{"compound": "amorphous S0.5Sb0.19Ge0.17Ga0.14", "method": "r²SCAN+D3", "remark": "a learned potential made the glass", "formation energy [eV atom⁻¹]": -0.329}